DFT results

Mn_Al in corundum (aluminum oxide) (charge-state-specific ground-state geometry) was studied in HSE06 (remark: the supercell may bias an open shell's anisotropy; not checked against measurements), where its slope of the formation energy with tensile biaxial strain in the (001) plane (charge -1, Fermi level at the valence band top) equals -318 meV/% and its slope of the formation energy with tensile strain under uniaxial stress along [100] (charge -1, Fermi level at the valence band top) equals -111 meV/%. polar o-HfO2 with 6.25% of the cations replaced by Y and 1.56% of the O sites left vacant as compensation (film orientation (111), biaxial strain +2%, alloy model: one Hf30Y2O63 SQS, domain state: single, tensor axes: 1 = long axis, 3 = P direction from the fluorite reference) was studied in LDA (remark: not checked against measurements), where its elastic constant C44 equals 82 GPa, its elastic constant C55 equals 68 GPa and its elastic constant C66 equals 109 GPa. Ir_Ga in wurtzite gallium(III) nitride in P63mc, #186 (spin state with total moment 1 μB for defect charge +1 and 2 μB for defect charge 0) was studied in DD-r²SCAN, where its mass-weighted displacement ΔQ between the charge states (+1/0) equals 2.54 amu^½ Å and its largest displacement of an atom between the charge states (+1/0) equals 0.15 Å. the NiCp2/SiH3CH3 thermal ALD process for NiSi2 on Si-terminated NiSi2(111) (doses: 10 Pa for 2 s then 100 Pa for 10 s, with 5 s purges) was studied in a mean-field microkinetic model on optB88-vdW//rev-vdW-DF2 (worse than guessing on published processes) (remark: this model missed its lab check; growth from the precursor alone may be false; the model has no sink for the precursor's carbon, so any that stays limits growth; saturation is unsure, as dense layers rebuild the surface; self-limited growth, off the film's composition, with solid C favoured), where its net Ni growth per cycle (300 °C) equals 0.30 atoms/nm², its net Si growth per cycle (300 °C) equals 0.39 atoms/nm², its net Ni growth per cycle (400 °C) equals 3.5 atoms/nm² and its net Si growth per cycle (400 °C) equals 3.7 atoms/nm². acetylacetone (enol) adsorbed on Co(0001), with a full layer of H in fcc hollows (associative (non-dissociative) adsorption at 1.19 nm⁻²) was studied in r²SCAN+rVV10, where its net Bader charge on the adsorbate equals -0.01 e, its work function change on adsorption equals -0.38 eV and its magnitude of the adsorbate's Hirshfeld spin moment equals 0.00 μB. Within r²SCAN+rVV10//rev-vdW-DF2, the reaction cod* → cyclo[CH2CH2CHCHCH2CHCHCH]* + H* on Rh(111) (cod: 1,5-cyclooctadiene) (remark: the same calculation in rev-vdW-DF2 missed its lab check; the slab's lower magnetic state isn't used) is found to have an activation barrier from the adsorbed reactant of 0.22 eV and an energy of the transition state relative to the gas-phase reactant of -2.35 eV. MoO2Cl2 adsorbed on a full inhibitor layer of butanethiol (bound by BuSH + OH* → C4H9S* + H2O; 3.1 per nm²), less one molecule per cell, on amorphous Ta2O5 surface bearing 4.7 OH groups per nm² (supercell area 1.27 nm², p_gas = 10 Pa) was studied in transition-state theory on optB88-vdW//r²SCAN+rVV10 (remark: not checked against measurements; one patch of a glass that a learned potential made; the slab has a lower form; with estimated vibrations), where its log10 of the equilibrium fractional coverage by the intact molecule, ignoring reactions (400 °C) equals -6.0. Al(C2H5)F2 adsorbed on the Al/Rh termination of RhAl(110) was studied in rev-vdW-DF2 (remark: this method missed its lab check on binding energies), where its harmonic free energy of adsorption at 10 Pa (200 °C) equals -0.53 eV, its harmonic free energy of adsorption at 10 Pa (300 °C) equals -0.25 eV and its harmonic free energy of adsorption at 10 Pa (400 °C) equals 0.02 eV. An unsupported 1.7-nm-thick nanosheet with (001) faces, made of titanium disilicide in Fddd, #70 (a < b < c setting, 8 atomic layers thick, ordered O adlayer on the top surface at 5.1 atoms/nm², T = 300 K, transport along [1-10]) was studied in r2SCAN (remark: not checked against measurements), where its ballistic conductance per width equals 9.52 G₀/nm, its ballistic conductance per cross-sectional area equals 0.433 ×10¹⁵ S/m², its ratio to the bulk's ballistic conductance per area equals 0.695, its ratio to the bulk's conductivity (at the same constant relaxation time) equals 0.451 and its ratio to the clean film's ballistic conductance (along the same crystal direction) equals 0.929. gaseous Mg(OAc) (name: (acetato)magnesium) was studied in ωB97M-V without VV10//ωB97X-D3(BJ), where its dipole moment equals 0.48 D. MoAl3 in C2/m was studied in optB88-vdW//rev-vdW-DF2, where its energy of formation equals -0.32 eV per atom. an extra Ti atom in amorphous Cu50Ta50 (relaxed from the largest voids, mean over sites) was studied in r2SCAN (remark: this method missed its lab check; a learned potential made the glass; some hops end in hardly any well; single hops understate the barrier to diffusion), where its barrier of the easiest single hop equals 1.37 eV. Within rev-vdW-DF2, I elimination from cyclo[C(CH3)(SiI)CHCHCHCH]* to give cyclo[C(CH3)(Si)CHCHCHCH]* + I* on the Si-terminated (011) face of PtSi (b < a < c) (remark: the saddle has no imaginary mode on a rigid slab) is found to have a Si-I distance in the transition state (breaking bond) of 2.87 Å, a net Bader charge on the adsorbate in the transition state of -0.64 e and a zero-point correction to the forward barrier of -0.01 eV. the gas-phase reaction Li(Me-amd) + H2O → Li(OH) + HMe-amd (Me-amd: N,N'-dimethylacetamidinato) was studied in PBE0-D3(BJ), where its magnitude of the transition state's imaginary frequency equals 129 cm-1, its O-H distance in the transition state (breaking bond) equals 1.052 Å, its Li-N distance in the transition state (breaking bond) equals 2.284 Å, its N-H distance in the transition state (forming bond) equals 1.544 Å and its Li-O distance in the transition state (forming bond) equals 1.862 Å. Within r²SCAN+rVV10, the reaction SiH3CH3(g) → SiH2CH3* + H* (dissociative adsorption) at the two atoms of one dimer (bare Si and bare Si) on clean Si0.25Ge0.75(001)-2×1 (2.51 nm² cell) (remark: one random arrangement of the alloy) is found to have a zero-point correction to the activation barrier (from the adsorbed state) of -0.01 eV, a zero-point correction to the transition-state energy (relative to the separated reactants) of 0.01 eV, a zero-point correction to the adsorption energy before reaction of 0.02 eV and a zero-point correction to the reaction energy (from the separated reactants to the product) of 0.04 eV. An O atom (neighbours Ga at 1.83 Å (which has 4 O), Ga at 1.86 Å (5 O), Zn at 2.24 Å (4 O)) in amorphous In-Ga-Zn oxide (In:Ga:Zn = 2:3:1) (defect-free, quenched sample 2) was studied in HSE06 ΔSCF on r²SCAN geometries (remark: not checked against measurements; a learned potential made the glass), where its core-level O 1s binding-energy shift (relative to its element's mean in the defect-free film) equals -0.48 eV. Within ωB97M-V//ωB97X-D3(BJ), the dissociation of AlF2(NH2)⁺ into AlF2 and NH2⁺ in the gas phase (remark: not checked against measurements) is found to have a dissociation energy at 0 K of 5.57 eV. Within rev-vdW-DF2, the dissociation of adsorbed SiH2Cl2 into adsorbed SiHCl2 and H on Ni/Si-terminated NiSi(111) at a preadsorbed Si coverage of 2.6 nm⁻² (surface cell area 1.16 nm²) (remark: this method missed its lab check on clean surfaces' barriers; it binds differently on the clean surface) is found to have an energy of the transition state less that on the clean surface, both relative to the gas of 0.12 eV. Within HSE06//r²SCAN+rVV10, H adsorbed on clean AlN(10-10), coverage 6.5 nm⁻² (0.93 nm² surface cell) is found to have a highest occupied level of the slab's upper half (relative to vacuum) of -6.88 eV and a lowest unoccupied level of the slab's upper half (relative to vacuum) of -2.37 eV. the reaction Al(EtCp)Cl* → AlCl* + (EtCp)* on Al/Ir-terminated IrAl(110) was studied in harmonic transition-state theory on optB88-vdW//rev-vdW-DF2 (remark: the same calculation in rev-vdW-DF2 missed its lab check on barriers), where its log10 of the forward rate constant in s⁻¹ (200 °C) equals 11.0, its log10 of the forward rate constant in s⁻¹ (300 °C) equals 11.4, its log10 of the forward rate constant in s⁻¹ (400 °C) equals 11.6 and its log10 of the backward rate constant in s⁻¹ (300 °C, per site at unit coverages) equals 10.7. As on Si's site next to interstitial C in diamond cubic Si in Fd-3m (charge -1) was studied in r2SCAN (remark: such values missed their lab check; one k-point can split like atoms by about 0.3 eV; the frozen core may make Si's shifts 10 to 20% too large), where its initial-state Si 2p binding-energy shift from the perfect crystal (mean over 2 atoms 4.0 Å from the defect's centre) equals -0.45 eV, its initial-state Si 2p binding-energy shift from the perfect crystal (mean over 2 atoms 4.5 Å from the defect's centre, the lower in value of 2 sorts there) equals -0.33 eV, its initial-state Si 2p binding-energy shift from the perfect crystal (one atom 4.5 Å from the defect's centre, the higher in value of 2 sorts there) equals -0.18 eV and its initial-state Si 2p binding-energy shift from the perfect crystal (mean over 2 atoms 5.7 Å from the defect's centre) equals -0.33 eV. Within r2SCAN, Be-Ti co-doped wurtzite GaN with 4.17% Be and 4.17% Ti on the cation sites (stress-free, Ga44Be2Ti2N48 SQS supercell, one configuration, monodomain) (remark: not checked against measurements) is found to have a piezoelectric constant e33 of 0.70 C/m², a piezoelectric constant e31 of -0.35 C/m², a piezoelectric constant e15 of -0.23 C/m² and a piezoelectric constant e31,f of a clamped film of -0.53 C/m². Within r2SCAN, interstitial hydrogen in amorphous indium gallium zinc oxide (In:Ga:Zn = 3:1:2) (q = 0, H–Zn = 1.72 and 1.89 Å, nearest O at 2.04 Å from H) (remark: a learned potential made the glass) is found to have a Bader charge of H of -0.13 e. the gas-phase dissociation CoI(CO)2 → CoI(CO) + CO was studied in ωB97M-V//ωB97X-D3(BJ) (remark: not checked against measurements), where its bond dissociation energy at 0 K equals 0.87 eV.